First-principles data

We ran PBE+D3(BJ) on Cd3HgS2Se2 (Pmm2) (+0.75% biaxial strain in the (100) plane) and found that its mean electron mass is 0.05 m_e.
When DyPtBi (F-43m, #216) is calculated with RPBE+U, the density of states within about 0.2 eV of the Fermi level is 2.581 states/eV per atom, the mean Fermi velocity is 0.479 10⁵ m/s, the spin polarisation near the Fermi level is -93.82 % and the largest spin moment on one atom is 4.794 μB.